Simulation summary

r2SCAN+U run on Eu₂Cr₂O₇ [#12] finished: worst-axis ρ0λ = 99.0 ×10⁻¹⁶ Ω m², charge-current spin polarization Pj = 100 %
DFT-r2SCAN run on Ca₂Pt₄GeSb₃ [#115] finished: worst-axis ρ0λ = 20.7 ×10⁻¹⁶ Ω m²